DFT results

Within rev-vdW-DF2, AlFI adsorbate on NiAl(100), Al-terminated (remark: this method missed its lab check; some starts fell apart, so it may be short-lived) is found to have a ΔE$_{f}$ [Al(s), HF(g), HI(g), H$_{2}$(g) reference] of -3.98 eV.
Within RPBE//rev-vdW-DF2, Rh(C$_{2}$H$_{4}$) adsorbed on (110)-oriented, Al/Rh-terminated RhAl after prior adsorption of 5.9 AlCl per nm² (1.01 nm² cell) (remark: the same calculation in rev-vdW-DF2 missed its lab check on clean surfaces; an adsorbed state may be short-lived) is found to have a reaction energy of formation from solid rhodium, gaseous CH$_{4}$ and gaseous H$_{2}$ of 1.06 eV and a weakening of adsorption relative to the clean surface (positive if weaker) of -1.26 eV.
V_O near the amorphous-Al$_{2}$O$_{3}$/ZnO(11$\bar{2}$0) interface (5.3 Å into the amorphous Al2O3 from interface 1, at a site bonded to 3 Al, Fermi level at the VBM of ZnO, against O2 molecules) was studied in HSE06 (remark: one site in one model; not converged with the cell's size; not checked against measurements), where its defect formation energy in charge state +1 equals 3.48 eV.
Within HSE06, interstitial Cu atom in the vicinity of the a-SiO$_{2}$/a-InGaZnO$_{4}$ interface (0.2 Å into the amorphous InGaZnO4 from interface 2, bonded to 4 O at charge +3, bonded to 2 O at charge +1, Fermi level at the VBM of amorphous InGaZnO4, against fcc Cu) (remark: one site in one model; a hybrid's energy for a metal is a doubtful reference; not checked against measurements) is found to have a defect formation energy in charge state +1 of -1.90 eV.
atomic H adsorbed on Ru/Si-terminated CsCl-type RuSi(110) precovered with 10.3 Si per nm² (0.97 nm² cell) was studied in rev-vdW-DF2 (remark: this method missed its lab check on clean surfaces), where its formation energy relative to H$_{2}$(g) equals -0.34 eV and its weakening of adsorption relative to the clean surface (positive if weaker) equals -0.12 eV.
interstitial H atom in the vicinity of the a-HfO$_{2}$/a-SiO$_{2}$ interface (3.4 Å into the amorphous SiO2 from interface 1, bonded to 1 O at charge +1, bonded to 1 Si at charge -1, Fermi level at the VBM of amorphous HfO2, against H2 molecules) was studied in HISS (remark: one site in one model; not checked against measurements), where its defect formation energy in charge state +1 equals -3.06 eV, its defect formation energy in charge state 0 equals 2.83 eV and its defect formation energy in charge state -1 equals 5.47 eV.
Within r²SCAN+rVV10//rev-vdW-DF2, H adatom on the Rh(211) surface with an initial H areal density of 11.2 nm⁻² (1.78 nm² cell) (remark: the same calculation in rev-vdW-DF2 missed its lab check on clean surfaces; the slab's lower magnetic state isn't used) is found to have a formation energy relative to H$_{2}$(g) of -0.57 eV.
Within HISS, interstitial O atom in the vicinity of the a-ZrO$_{2}$/a-Al$_{2}$O$_{3}$ interface (2.7 Å into the amorphous Al2O3 from interface 1, bonded to 1 Al + 1 O at charge +2, bonded to 2 Al + 1 Zr at charge -2, Fermi level at the VBM of amorphous ZrO2, against O2 molecules) (remark: one site in one model; not converged with the cell's size; its depth differs with its charge; not checked against measurements) is found to have a defect formation energy in charge state -1 of 3.53 eV.
Within HISS, an interstitial B atom near the interface of a Si$_{4}$O$_{5}$N$_{2}$ layer on Si(001) (0.5 Å into the amorphous Si4O5N2 from interface 2, bonded to 1 O + 2 Si at charge +1, bonded to 1 N + 1 O + 1 Si at charge -1, Fermi level at the VBM of Si, against α-rhombohedral B) (remark: one site in one model; includes a wider rearrangement of the stack; not checked against measurements) is found to have a defect formation energy in charge state -1 of 3.91 eV.
Within HISS, interstitial hydrogen close to the interface of m-ZrO$_{2}$(001) with amorphous SiO$_{2}$ (0.4 Å into the amorphous SiO2 from interface 1, bonded to 1 O at charge +1, bonded to 2 Zr at charge -1, Fermi level at the VBM of monoclinic ZrO2, against H2 molecules) (remark: one site in one model; its depth differs with its charge; not checked against measurements) is found to have a defect formation energy in charge state -1 of 5.40 eV.
Within rev-vdW-DF2, Hf(N(CH$_{3}$)$_{2}$)2Cp/HfN(100) (Hf/N termination) (remark: this method missed its lab check) is found to have a ΔE$_{f}$ [Hf(s), CH$_{4}$(g), NH$_{3}$(g), H$_{2}$(g) reference] of 5.18 eV.
Within r²SCAN, interstitial O near the interface of SiO2 on the polar faces of GaN (5.1 Å into the GaN from interface 2, the N face, (000-1), of GaN against SiO2, bonded to 4 Ga at charge +2, bonded to 3 Ga at charge -2, Fermi level at the VBM of GaN, against O2 molecules) (remark: one site in one model; includes a wider rearrangement of the stack; the defect moves or rebonds away from this site; not checked against measurements) is found to have a defect formation energy in charge state +2 of -0.54 eV and a defect formation energy in charge state +1 of 0.52 eV.
Within HISS, O interstitial near the interface of SiO$_{2}$ on both c-plane faces of 4H-SiC (model no. 3) (2.8 Å into the amorphous SiO2 from interface 1, the Si face, (0001), of 4H-SiC against SiO2, bonded to 2 Si at charge 0, bonded to 2 Si at charge -2, Fermi level at the VBM of 4H-SiC, against O2 molecules) (remark: one site in one model; the defect moves or rebonds away from this site; not checked against measurements) is found to have a defect formation energy in charge state 0 of 1.65 eV.
CH2 adsorbed on Ru(0001) precovered with 11.8 F per nm² (1.02 nm² cell) was studied in RPBE//rev-vdW-DF2 (remark: the same calculation in rev-vdW-DF2 missed its lab check on clean surfaces), where its formation energy ΔE$_{f}$ with respect to gaseous CH$_{4}$ and H$_{2}$ equals 1.96 eV and its weakening of adsorption relative to the clean surface (positive if weaker) equals 1.02 eV.
Within HISS, O vacancy close to the Si(111)/SiO$_{2}$ interface (5.3 Å into the amorphous SiO2 from interface 1, at a site bonded to 2 Si, Fermi level at the VBM of Si, against O2 molecules) (remark: one site in one model; not checked against measurements) is found to have a defect formation energy in charge state 0 of 6.01 eV.
Within r²SCAN+rVV10//rev-vdW-DF2, Rh(Me-amd) adsorbed on Si-terminated MnP-type RhSi(011) (axes b < a < c) precovered with 15.2 Si per nm² (1.58 nm² cell, Me-amd: N,N'-dimethylacetamidinate) (remark: the same calculation in rev-vdW-DF2 missed its lab check on clean surfaces) is found to have a ΔE$_{f}$ [Rh(s), CH$_{4}$(g), NH$_{3}$(g), H$_{2}$(g) reference] of 2.15 eV and a weakening of adsorption relative to the clean surface (positive if weaker) of -1.30 eV.
an O vacancy near the interface of HfO2 on Ge(001) (1.2 Å into the amorphous HfO2 from interface 1, the upper (001) face of Ge against HfO2, at a site bonded to 1 Ge + 1 Hf, Fermi level at the VBM of Ge, against O2 molecules) was studied in r²SCAN (remark: one site in one model; includes a wider rearrangement of the stack; the defect moves or rebonds away from this site; not converged with the cell's size; a lower structure may be missing; not checked against measurements), where its defect formation energy in charge state +2 equals 0.27 eV.
Within r²SCAN+rVV10//rev-vdW-DF2, O on IrSi(011) (b < a < c), Si-terminated and precovered with 15.3 Si adatoms/nm² (1.57 nm² cell) (remark: the same calculation in rev-vdW-DF2 missed its lab check on clean surfaces; the layer is metastable) is found to have a formation energy ΔE$_{f}$ with respect to gaseous H$_{2}$O and H$_{2}$ of -1.64 eV and a weakening of adsorption relative to the clean surface (positive if weaker) of -1.79 eV.
Within optB88-vdW//rev-vdW-DF2, SiH$_{2}$CH$_{3}$ adsorbed on (111)-oriented, Ni/Si-terminated NiSi after prior adsorption of 8.6 CO per nm² (1.16 nm² cell) (remark: the same calculation in rev-vdW-DF2 missed its lab check on clean surfaces; the surface itself rearranges; the layer rearranges into a higher form than its reference, and a lower one may exist) is found to have an E$_{form}$ (ref. CH$_{4}$(g), SiH$_{4}$(g), H$_{2}$(g)) of -0.07 eV and a weakening of adsorption relative to the clean surface (positive if weaker) of 0.69 eV.
Ge on Si's site near the interface of SiO2 on Si0.5Ge0.5(001) strained to Si (1.2 Å into the amorphous SiO2 from interface 1, at a site bonded to 4 O, Fermi level at the VBM of Si0.5Ge0.5, against Ge and Si) was studied in HISS (remark: one site in one model; not checked against measurements), where its defect formation energy in charge state 0 equals 3.89 eV.
an In vacancy close to the interface between Al$_{2}$O$_{3}$ and the cation-terminated (001) surface of In$_{0.5}$Ga$_{0.5}$As (3.3 Å into the In0.5Ga0.5As from interface 2, the lower cation-terminated (001) face of In0.5Ga0.5As against Al2O3, at a site bonded to 4 As, Fermi level at the VBM of In0.5Ga0.5As, against tetragonal In) was studied in r²SCAN (remark: one site in one model; the defect moves or rebonds away from this site; not checked against measurements), where its defect formation energy in charge state +2 equals 2.94 eV and its defect formation energy in charge state +1 equals 2.41 eV.
Within r²SCAN+rVV10//rev-vdW-DF2, nitrogen atom adsorbed on Al/Co-terminated CoAl (110) at an Al(CH$_{3}$) precoverage of 5.5 per nm² (0.91 nm² cell) (remark: the same calculation in rev-vdW-DF2 missed its lab check on clean surfaces; the slab's lower magnetic state isn't used) is found to have a formation energy ΔE$_{f}$ with respect to gaseous NH$_{3}$ and H$_{2}$ of 0.39 eV and a weakening of adsorption relative to the clean surface (positive if weaker) of 0.37 eV.
Within r²SCAN, an interstitial H atom near the interface of a GeO$_{2}$ layer on Ge(110) (0.9 Å into the amorphous GeO2 from interface 2, bonded to 1 O at charge +1, bonded to 1 O at charge -1, Fermi level at the VBM of Ge, against H2 molecules) (remark: one site in one model; includes a wider rearrangement of the stack; the H stays a proton, with its electrons on the stack's own atoms; not checked against measurements) is found to have a defect formation energy in charge state -1 of 0.78 eV.
near-interface In_P in the Al$_{2}$O$_{3}$/In-terminated InP(001) system (7.8 Å into the InP from interface 2, the lower cation-terminated (001) face of InP against Al2O3, at a site bonded to 4 In, Fermi level at the VBM of InP, against tetragonal In and black P) was studied in r²SCAN (remark: one site in one model; includes a wider rearrangement of the stack; not checked against measurements), where its defect formation energy in charge state +3 equals 2.46 eV.
SiH2I adsorbed on Si-terminated NiSi2(111) precovered with 5.2 CH2CHCH2 per nm² (1.15 nm² cell) was studied in rev-vdW-DF2 (remark: this method missed its lab check on clean surfaces; the surface itself rearranges; the layer has a lower arrangement that the search missed; the search may have missed a lower arrangement of the layer), where its E$_{form}$ (ref. SiH$_{4}$(g), HI(g), H$_{2}$(g)) equals -1.11 eV and its weakening of adsorption relative to the clean surface (positive if weaker) equals 0.46 eV.
an O vacancy holding one H in amorphous In-Sn-Zn oxide (In:Sn:Zn = 4:1:1) (mean over sites, Fermi level at the conduction band minimum, against ½O2 and ½H2) was studied in HISS (remark: a learned potential made the glass; not checked against measurements), where its formation energy in charge state +1 equals 3.08 eV.
SiCH3 adspecies on the Si termination of Mo5Si3(110) was studied in rev-vdW-DF2 (remark: this method missed its lab check), where its E$_{form}$ (ref. CH$_{4}$(g), SiH$_{4}$(g), H$_{2}$(g)) equals -0.46 eV.
Within rev-vdW-DF2, the H adatom on acetylacetonate-covered Mo(110) (2.3 ligands nm⁻²) (1.75 nm² cell, acac: acetylacetonate) (remark: this method missed its lab check on clean surfaces; the layer has a lower arrangement that the search missed) is found to have a formation energy relative to H$_{2}$(g) of -0.67 eV.
F on O's site in amorphous In-Ga-Zn oxide (In:Ga:Zn = 2:2:1) (at an O site originally bonded to Zn at 1.98 Å, Zn at 1.99 Å, In at 2.13 Å, In at 2.33 Å, Fermi level at the conduction band minimum, against ½F2 and ½O2) was studied in HSE06 (relaxed in HSE06) (remark: a learned potential made the glass; not checked against measurements; one site in one model; includes a lasting rearrangement of the glass), where its formation energy in charge state +1 equals -0.83 eV.
Within optB88-vdW//rev-vdW-DF2, CH$_{3}$CH$_{2}$C on the Si/Ti-terminated (0001) surface of Ti$_{5}$Si$_{3}$ (remark: the same calculation in rev-vdW-DF2 missed its lab check; the program warned about an electronic state) is found to have a formation energy ΔE$_{f}$ with respect to gaseous CH$_{4}$ and H$_{2}$ of 1.19 eV.
Within HISS, Ga vacancy near the interface of coherently strained Al$_{0.25}$Ga$_{0.75}$N on GaN(0001) (1.6 Å into the GaN from interface 2, the N face, (000-1), of GaN against Al0.25Ga0.75N, at a site bonded to 4 N, Fermi level at the VBM of GaN, against α-Ga) (remark: one site in one model; the defect moves or rebonds away from this site; a hybrid's energy for a metal is a doubtful reference; not checked against measurements) is found to have a defect formation energy in charge state +4 of 4.39 eV, a defect formation energy in charge state +3 of 4.86 eV and a defect formation energy in charge state +2 of 6.49 eV.
Within HISS, near-interfacial V_O in an amorphous Y$_{2}$O$_{3}$/SiO$_{2}$ bilayer, both layers amorphous (0.7 Å into the amorphous Y2O3 from interface 1, at a site bonded to 1 Si + 3 Y, Fermi level at the VBM of amorphous Y2O3, against O2 molecules) (remark: one site in one model; a nearby site is lower; a lower state of another sort isn't counted; not checked against measurements) is found to have a defect formation energy in charge state +1 of 3.50 eV.